{"compound": "Al₄NiRh₂", "space_group": "R3̄m", "method": "SevenNet-l3i5 (machine-learned potential)", "Voigt–Reuss–Hill shear modulus [GPa]": 38.53, "VRH-averaged elastic modulus E [GPa]": 106.5, "C11 [GPa]": 215.1, "C12 [GPa]": 127.1, "C13 [GPa]": 116.1, "C33 [GPa]": 207.8}
{"compound": "Al₂Ag₃Sr", "space_group": "Cmcm", "system": "neutral nitrogen interstitial, 24-atom simulation cell", "method": "r2SCAN+SOC", "D(E) averaged from about 0.4 eV below to about 0.4 eV above E_F [states/eV per atom]": 0.324}
{"compound": "RhCu2Al4", "space_group": "Cmmm", "system": "neutral Cu-on-Rh antisite, 42-atom cell, from the pure elements", "method": "r2SCAN", "formation energy E_f [eV]": 2.15}
{"compound": "Au3Sn2Bi2", "space_group": "C2/m", "system": "(110) surface, 4.0 Å film", "method": "HSE06", "remark": "doubtful: it includes the strain energy of another functional's geometry", "surface formation energy [J/m²]": 0.40}
{"compound": "TaZrC₂ (100) surface", "space_group": "P4/nmm", "system": "8.0 Å thick", "method": "vdW-DF-cx", "remark": "doubtful: it includes the strain energy of another functional's geometry", "surface formation energy [J/m²]": 3.65}
{"compound": "ZrNi₂Ge₂", "space_group": "P4/nmm", "system": "substitutional gallium on the germanium site (5-fold site), site fraction 1/16", "method": "r2SCAN", "energy of substitution [eV]": 0.48}
{"compound": "YFeF6", "space_group": "Fm-3m", "method": "HSE06", "magnetic moment per atom [μB per atom]": 0.62}
{"compound": "CsK2CdF5", "space_group": "Immm", "method": "HSE06", "computed maximum bandgap in the neighbourhood of the Fermi energy [eV]": 6.419, "computed E_gap (HOMO-LUMO) [eV]": 6.419}
{"compound": "Ti₄C₃S", "space_group": "P6₃/mmc", "system": "substitutional fluorine on the carbon site (site 2 of 2), dopant: F, 5.56%", "method": "LDA", "D(E) averaged from about 0.4 eV below to about 0.4 eV above E_F [states/eV per atom]": 0.344}
{"compound": "KO₃Br (112̄0) surface", "space_group": "R3m", "system": "11.9 Å thick", "method": "r2SCAN", "average nearest-neighbour interatomic distance [Å]": 1.890, "height difference between the highest and lowest nuclei in the film [Å]": 10.86, "minimum interatomic distance [Å]": 1.665}
{"compound": "Ga₂Cu₂Y (100) surface", "space_group": "P4/nmm", "system": "8.1 Å thick", "method": "r2SCAN", "vacuum work function [eV]": 4.15}
{"compound": "Fr2WOCl5", "space_group": "I4mm", "system": "(100) surface, 10.7 Å film", "method": "r2SCAN", "surface formation energy [J/m²]": 0.11}
{"compound": "MgC₂ (110) surface", "space_group": "P4₂/mnm", "system": "8.3 Å thick", "method": "HISS", "IP [eV]": 7.70}
{"compound": "WSeS", "space_group": "C2/m", "method": "SCAN", "remark": "doubtful: it includes the strain energy of another functional's geometry", "alloy formation enthalpy from the P63/mmc parent compounds WSe₂ and WS₂ [meV/atom]": -0.951}
{"compound": "Ni₁₆RhIrTa₄", "space_group": "P1̄", "method": "HSE06", "atomic volume [Å^3/atom]": 11.9}
{"compound": "AuAsTe", "space_group": "Pnma", "system": "neutral tellurium vacancy, 24-atom supercell, referenced to the pure elements", "method": "revTPSS", "remark": "doubtful: it includes the strain energy of another functional's geometry", "formation energy E_f [eV]": 1.27}